First-principles data

α-GaN, iron substitutional on gallium adjacent to an aluminum substitutional on gallium, total magnetic moment 5 μB for q = 0 and 4 μB for q = -1
functional: DD-r2SCAN
mass-weighted structural difference ΔQ = (Σ m_i ΔR_i²)^½ between charge states 0 and -1: 0.92 amu^½ Å
maximum atomic displacement between charge states 0 and -1: 0.09 Å

ordered Hf0.5Zr0.5O2 (Pc, no. 7), zirconium vacancy adjacent to an oxygen vacancy, at an O site coordinated by 1 Hf and 2 Zr (mean distance 2.11 Å), magnetic moment 0 μB in charge state -2 and 1 μB in charge state -3
functional: r2SCAN
mass-weighted structural difference ΔQ = (Σ m_i ΔR_i²)^½ between charge states -2 and -3: 2.94 amu^½ Å
maximum atomic displacement between charge states -2 and -3: 0.28 Å

C (Fd-3m), Ag on C's site, net spin 1 μB at charge +2 and 2 μB at charge +1
functional: HISS
remark: the spin is unsure
mass-weighted structural difference ΔQ = (Σ m_i ΔR_i²)^½ between charge states +2 and +1: 1.30 amu^½ Å
maximum atomic displacement between charge states +2 and +1: 0.11 Å

zinc-blende GaAs (F-43m, no. 216), gallium-on-arsenic antisite, total magnetic moment 0 μB for q = 0 and 1 μB for q = -1
functional: DD-r2SCAN
remark: the spin is unsure
mass-weighted structural difference ΔQ = (Σ m_i ΔR_i²)^½ between charge states 0 and -1: 2.71 amu^½ Å
maximum atomic displacement between charge states 0 and -1: 0.24 Å

zinc-blende Si0.5Ge0.5, germanium vacancy adjacent to a boron substitutional on germanium, alloy with ordered site occupancy, spin-only moment 0 μ_B at charge state -1, 1 μ_B at charge state -2, higher-energy metastable configuration at charge state -1
functional: r2SCAN
remark: the same atoms are lower as another defect; the spin is unsure; the pair isn't bound at some charges
mass-weighted structural difference ΔQ = (Σ m_i ΔR_i²)^½ between charge states -1 and -2: 1.54 amu^½ Å
maximum atomic displacement between charge states -1 and -2: 0.24 Å

alpha-Al2O3, technetium substitutional on aluminum, total magnetic moment 1 μB for q = +3 and 2 μB for q = +2
functional: HSE06
mass-weighted structural difference ΔQ = (Σ m_i ΔR_i²)^½ between charge states +3 and +2: 1.11 amu^½ Å
maximum atomic displacement between charge states +3 and +2: 0.12 Å

monoclinic HfO2 (P21/c, no. 14), fluorine substitutional on oxygen adjacent to a barium substitutional on hafnium, O site with 3 Hf ligands, mean bond length 2.08 Å, net spin moment 1 μB when the charge is +2 and 0 μB when it is +1
functional: DD-r2SCAN
mass-weighted structural difference ΔQ = (Σ m_i ΔR_i²)^½ between charge states +2 and +1: 3.72 amu^½ Å
maximum atomic displacement between charge states +2 and +1: 0.21 Å

α-quartz SiO2 (P3221), B on Si's site next to Ge on Si's site, net spin 2 μB at charge +1 and 1 μB at charge 0, in a metastable form at charge 0
functional: DD-r2SCAN
mass-weighted structural difference ΔQ = (Σ m_i ΔR_i²)^½ between charge states +1 and 0: 4.84 amu^½ Å
maximum atomic displacement between charge states +1 and 0: 0.70 Å

β-Ga2O3 (C2/m, no. 12), potassium substitutional on gallium, Ga site surrounded by 4 O atoms averaging 1.84 Å away, m_tot(q = +2) = 4 μB, m_tot(q = +1) = 3 μB, q = +1 not in its ground-state configuration
functional: HSE06
remark: the same atoms are lower as another defect; the spin is unsure
mass-weighted structural difference ΔQ = (Σ m_i ΔR_i²)^½ between charge states +2 and +1: 2.63 amu^½ Å
maximum atomic displacement between charge states +2 and +1: 0.14 Å

zinc on the hafnium site near the interface of a-HfO2 on a-InGaZnO4, 1.3 Å from interface 2 in a-HfO2, coordinated by 6 O
functional: HSE06
remark: one site in one model; includes a wider rearrangement of the stack; involves a charge at which the stack's own anions bond to each other; this method missed its lab check; includes rebonding
mass-weighted atomic displacement on charge capture or emission, ΔQ (0/-2): 14.2 amu^½ Å

diamond cubic Si, bismuth at a substitutional site adjacent to gold at a substitutional site, total magnetic moment 0 μB for q = 0 and 1 μB for q = -1
functional: r2SCAN
remark: the spin is unsure
mass-weighted structural difference ΔQ = (Σ m_i ΔR_i²)^½ between charge states 0 and -1: 2.04 amu^½ Å
maximum atomic displacement between charge states 0 and -1: 0.08 Å

wurtzite AlN (P63mc, no. 186), carbon substitutional on aluminum, total magnetic moment 1 μB for q = 0 and 0 μB for q = -1
functional: HISS
mass-weighted structural difference ΔQ = (Σ m_i ΔR_i²)^½ between charge states 0 and -1: 1.87 amu^½ Å
maximum atomic displacement between charge states 0 and -1: 0.35 Å

near-interface Ge vacancy in SiO2/Si0.5Ge0.5(001) (Si0.5Ge0.5 pseudomorphic to Si), at a depth of 2.0 Å in the Si0.5Ge0.5 from interface 2, with 1 Ge + 3 Si as nearest neighbors
functional: HSE06
remark: one site in one model; one charge is only metastable; the defect moves or rebonds away from this site; includes a wider rearrangement of the stack; its rebonding leaves an atom further out short of a bond; not converged with the cell's size; this method missed its lab check; includes rebonding
mass-weighted atomic displacement on charge capture or emission, ΔQ (0/-3): 32.3 amu^½ Å

quartz-type GeO2, yttrium substitutional on germanium, total magnetic moment 2 μB for q = +1 and 1 μB for q = 0
functional: HISS
remark: it has rearranged away from the named sites; the same atoms are lower as another defect; the spin is unsure
mass-weighted structural difference ΔQ = (Σ m_i ΔR_i²)^½ between charge states +1 and 0: 11.34 amu^½ Å
maximum atomic displacement between charge states +1 and 0: 0.83 Å

Si on Hf's site near the interface of monoclinic HfO2(001) on amorphous SiO2, depth 5.8 Å into m-HfO2 measured from interface 1, 7 O neighbours
functional: HSE06
remark: one site in one model; a metastable level; its depth differs with its charge; this method missed its lab check; includes rebonding
mass-weighted atomic displacement on charge capture or emission, ΔQ (+1/0): 12.2 amu^½ Å

rutile SnO2 (P42/mnm, no. 136), cobalt substitutional on tin, N↑ − N↓ equivalent to 3 μB at q = 0 and 4 μB at q = -1, higher-lying local minimum at q = 0
functional: DD-r2SCAN
mass-weighted structural difference ΔQ = (Σ m_i ΔR_i²)^½ between charge states 0 and -1: 1.50 amu^½ Å
maximum atomic displacement between charge states 0 and -1: 0.11 Å

an O vacancy near the interface of Al2O3 on Al0.25Ga0.75N(0001), 3.1 Å into the amorphous Al2O3 from interface 1, the Ga face, (0001), of Al0.25Ga0.75N against Al2O3, at a site bonded to 3 Al
functional: HSE06
remark: one site in one model; not converged with the cell's size; a lower structure may be missing; this method missed its lab check; includes rebonding
mass-weighted atomic displacement on charge capture or emission, ΔQ (+2/0): 14.5 amu^½ Å

4H-SiC (P63mc, no. 186), fluorine interstitial adjacent to a chlorine substitutional on carbon, hexagonal C site, spin moment 1 μB in charge state +1 and 0 μB in charge state 0
functional: r2SCAN
remark: depends on the cell's size
mass-weighted structural difference ΔQ = (Σ m_i ΔR_i²)^½ between charge states +1 and 0: 0.85 amu^½ Å
maximum atomic displacement between charge states +1 and 0: 0.12 Å

near-interfacial O_i defect in an a-Al2O3/a-In3GaZn2O8 stack, on the a-Al2O3 side, 1.5 Å from interface 2, bonds: 2 O at charge +2, 2 Al and 1 Ga at charge -2
functional: HSE06
remark: one site in one model; the glass itself may hold the carrier; not converged with the cell's size; its depth differs with its charge; this method missed its lab check; includes rebonding
mass-weighted atomic displacement on charge capture or emission, ΔQ (+2/+1): 8.9 amu^½ Å

hexagonal La2O3 (P-3m1, no. 164), chromium substitutional on lanthanum, total magnetic moment 0 μB for q = +3 and 1 μB for q = +2
functional: DD-r2SCAN
mass-weighted structural difference ΔQ = (Σ m_i ΔR_i²)^½ between charge states +3 and +2: 3.10 amu^½ Å
maximum atomic displacement between charge states +3 and +2: 0.24 Å

regular Hf atom (as a self-trapping site) near the interface of amorphous HfO2 on amorphous In3GaZn2O8, 2.4 Å from interface 1 in a-HfO2, coordinated by 6 O
functional: HSE06
remark: one site in one model; the glass itself may hold the carrier; includes a wider rearrangement of the stack; involves a charge at which the stack's own anions bond to each other; not converged with the cell's size; this method missed its lab check; includes rebonding
mass-weighted atomic displacement on charge capture or emission, ΔQ (+2/0): 15.0 amu^½ Å

wurtzite ZnO, rhenium substitutional on zinc, total magnetic moment 2 μB for q = +3 and 3 μB for q = +2
functional: HISS
mass-weighted structural difference ΔQ = (Σ m_i ΔR_i²)^½ between charge states +3 and +2: 3.80 amu^½ Å
maximum atomic displacement between charge states +3 and +2: 0.23 Å

monoclinic ZrO2 (P21/c, no. 14), magnesium substitutional on zirconium, total magnetic moment 0 μB for q = 0 and 1 μB for q = -1
functional: HISS
remark: one charge is never the lowest (negative U)
mass-weighted structural difference ΔQ = (Σ m_i ΔR_i²)^½ between charge states 0 and -1: 5.29 amu^½ Å
maximum atomic displacement between charge states 0 and -1: 0.85 Å

beta-Si3N4, silicon-on-nitrogen antisite adjacent to an aluminum substitutional on silicon, N site with 3 Si ligands, mean bond length 1.74 Å, net spin moment 1 μB when the charge is -1 and 0 μB when it is -2
functional: DD-r2SCAN
remark: one charge is never the lowest (negative U); the pair isn't bound at some charges
mass-weighted structural difference ΔQ = (Σ m_i ΔR_i²)^½ between charge states -1 and -2: 2.33 amu^½ Å
maximum atomic displacement between charge states -1 and -2: 0.31 Å